RuTi2Si2 [P4/mbm] was studied in DFT-PBEsol, where its calculated band gap equals 0.00 eV.
Pb5S3Se2 [R-3m] (-1.5% uniaxial strain along [0001]) was studied in DFT-r2SCAN, where its calculated band gap equals 0.53 eV.
InBN2 [P-4m2] was studied in TPSSh, where its calculated band gap equals 1.47 eV.
Within vdW-DF-C09, PbHgCu2S4 [I-42m] is found to have a calculated band gap of 0.00 eV.